Simulation summary

CsAgBr2 in Cmcm by derived from r²SCAN and from the RPA on the volume (on r²SCAN's orbitals) -> shrinkage by the RPA 3.8 %
titanium(IV) oxide (TiO2) in C2/c by SCAN -> magnetic moment 0.00 μB per atom
GaRhYSb3 in C2/m by r²SCAN+rVV10 -> formation energy -0.54 eV per atom
Ga2FeN3 in Cmc21 by r²SCAN -> density 5.74 g/cm³, energy above competing phases 71 meV/atom, cohesive energy 4.53 eV/atom